At the HSEsol level, rhombohedral Pb₅S₃SeTe(112̄0) surface (R3m) (4.3 Å film) shows an E_vac − E_CBM of 3.06 eV.

At the PBE level, tetragonal WGeSi(100) surface (I4mm) (4.9 Å film) shows a DOS near E_F (about ±0.2 eV) of 0.482 states/eV per atom.

At the PET-OMAD-S (machine-learned potential) level, orthorhombic Al₂GaInAs₂Sb₂ (Fmm2) shows a G_H of 27.90 GPa, a Young's modulus (Voigt–Reuss–Hill average) of 71.45 GPa, a highest Gamma-point phonon wavenumber of the calculated cell of 327.4 cm-1 and a mixing energy relative to GaAlAsSb and InAlAsSb in the Pmm2 structure of -0.944 meV per atom.

According to PBE, rhombohedral ordered In₀.₅Ga₀.₅N(010) surface (R3̄m) (7.9 Å film) has a ⟨d_NN⟩ of 2.109 Å, a film thickness (nucleus to nucleus) of 6.652 Å and a minimum nearest-neighbour distance of 2.037 Å.

According to vdW-DF-C09, a (0001) film of Co (about 14 Å thick, with Fe for the outermost Co) has a vacuum work function of 4.88 eV.

At the vdW-DF-cx level, In substituting for Sn in SnSiO4 (Cmmm) (1 in 4) shows a calculated largest energy gap near the Fermi level of 2.369 eV and a calculated HOMO-LUMO energy gap ΔE_HL of 0.000 eV.

According to r2SCAN, a (110)-cut slab of Hf-Au compound Hf₂Au (about 9 Å thick, with Cu for the outermost Au) has a DOS near E_F (about ±0.2 eV) of 1.128 states/eV per atom.

At the PBEsol level, K2TaNbO6 (R3m) shows a mean atomic volume of 12.7 Å³/atom.